{"formula": "Ca6PdO8", "sg": "Fm-3m, no. 225", "xc": "r2SCAN meta-GGA", "formation energy [eV/atom]": -2.72}
{"formula": "Sr6TiRu2O12", "sg": "C2/m, no. 12", "xc": "r2SCAN meta-GGA", "formation energy [eV/atom]": -2.69}